Computed values

## trigonal scandium gallium nitride (ScGa₅N₆) (P3m1)
DFT-PBEsol results
elastic constant C13: 100.2 GPa
elastic constant C33: 331.7 GPa
elastic constant C44: 53.60 GPa
Poisson's ratio (Hill average): 0.306
longitudinal speed of sound in a polycrystal: 7.113 km/s
transverse speed of sound in a polycrystal: 3.760 km/s